{"formula": "FeNi", "sg": "No. 166", "case": "+2% uniaxial strain along [11-20], other dimensions held", "xc": "PBEsol", "avg. NN distance r_NN [angstrom]": 2.481, "shortest Fe–X distance (X in the first shell) [angstrom]": 2.481, "maximum first-shell bond length around iron [angstrom]": 2.518}
{"formula": "AlBN6Sc4", "sg": "No. 156", "case": "on the lattice of Ga4AlBN6", "xc": "PBEsol", "avg. NN distance r_NN [angstrom]": 1.822, "Sc-site bond length averaged over the 4 nearest neighbours [angstrom]": 1.951}
{"formula": "GeSc2Se2Te2", "sg": "No. 119", "case": "+1.5% biaxial strain in the (001) plane, other dimensions held", "xc": "PBEsol", "avg. NN distance r_NN [angstrom]": 2.781, "shortest Sc–X distance (X in the first shell) [angstrom]": 2.723, "maximum first-shell bond length around scandium [angstrom]": 2.844}
{"formula": "C14 Mn2Ti", "case": "+2.4% biaxial strain in the (0001) plane, other dimensions held", "xc": "PBE", "avg. NN distance r_NN [angstrom]": 2.511, "shortest Mn–X distance (X in the first shell) [angstrom]": 2.345, "maximum first-shell bond length around manganese [angstrom]": 2.505}
{"formula": "Al2AsP", "sg": "No. 115", "case": "on the lattice of Ga2PAs", "xc": "PBEsol", "avg. NN distance r_NN [angstrom]": 2.395, "Al-site bond length averaged over the 4 nearest neighbours [angstrom]": 2.402}
{"formula": "HfMnO6Sr2", "sg": "No. 123", "case": "+4.5% uniaxial strain along [100], other dimensions held", "xc": "PBEsol", "remark": "not the ground state", "avg. NN distance r_NN [angstrom]": 2.104, "shortest O–X distance (X in the first shell) [angstrom]": 1.834, "maximum first-shell bond length around oxygen [angstrom]": 2.084}
{"formula": "AgAsClNi", "sg": "No. 160", "case": "+1.5% biaxial strain in the (0001) plane, other dimensions held", "xc": "PBEsol", "avg. NN distance r_NN [angstrom]": 2.405, "shortest Ni–X distance (X in the first shell) [angstrom]": 2.314, "maximum first-shell bond length around nickel [angstrom]": 2.518}
{"formula": "MoO6W", "case": "atomically thin sheet, +1.5% uniaxial strain along a shortest lattice vector, other dimensions held", "xc": "PBE", "avg. NN distance r_NN [angstrom]": 1.789, "vertical height h between the lowest and highest atoms [angstrom]": 6.382, "shortest O–X distance (X in the first shell) [angstrom]": 1.678, "maximum first-shell bond length around oxygen [angstrom]": 2.037}
{"formula": "S2Se2TaV", "sg": "No. 156", "case": "on the lattice of TaReS2Se2", "xc": "PBE+D3(BJ)", "avg. NN distance r_NN [angstrom]": 2.455, "V-site bond length averaged over the 6 nearest neighbours [angstrom]": 2.438}
{"formula": "As2S3", "case": "atomically thin sheet, on the lattice of As2Se3", "xc": "PBEsol", "avg. NN distance r_NN [angstrom]": 2.366, "vertical height h between the lowest and highest atoms [angstrom]": 5.035, "average distance from the S site to its first coordination shell [angstrom]": 2.452}
{"formula": "F2LiRb", "sg": "No. 15", "case": "+2.4% uniaxial strain along [100], other dimensions held", "xc": "PBEsol", "avg. NN distance r_NN [angstrom]": 2.083, "shortest Li–X distance (X in the first shell) [angstrom]": 1.828, "maximum first-shell bond length around lithium [angstrom]": 1.885}
{"formula": "Na2MoO4", "sg": "Cmcm", "case": "on the lattice of Na2CrO4", "xc": "PBE", "avg. NN distance r_NN [angstrom]": 1.918, "Mo-site bond length averaged over the 4 nearest neighbours [angstrom]": 1.774}